HfVNiRh5 in #123 by DFT (r2SCAN) → formation energy ΔE_cp relative to the most competing phases -20 meV/atom, N(E_F) 0.63 per eV per atom
AuInSnTe4 in #82 by r²SCAN+rVV10 → formation energy ΔE_cp relative to the most competing phases 37 meV/atom
PtUO4 in C2/m by r²SCAN+D4 → formation energy ΔE_cp relative to the most competing phases 61 meV/atom
Sc2MoO6 in P312 by r²SCAN+rVV10 → formation energy ΔE_cp relative to the most competing phases 64 meV/atom
cubic NiP2 in Pa-3 by r²SCAN+rVV10 → formation energy ΔE_cp relative to the most competing phases 6 meV/atom, N(E_F) 0.06 per eV per atom
PtBeZn in #129 by DFT (r2SCAN) → formation energy ΔE_cp relative to the most competing phases 84 meV/atom
K2VMo5S6 in #6 by r²SCAN+rVV10 → formation energy ΔE_cp relative to the most competing phases 48 meV/atom
Ti2AlB2 in #65 by DFT (r2SCAN) → formation energy ΔE_cp relative to the most competing phases 23 meV/atom, N(E_F) 0.33 per eV per atom